Simulation summary

Within r²SCAN, CaSnF4 (P4/mmm) is found to have an atomic volume of 14.9 Å^3/atom.
Within r²SCAN, Sr5Ga6O14 (P21/c, No. 14) is found to have an atomic volume of 14.5 Å^3/atom.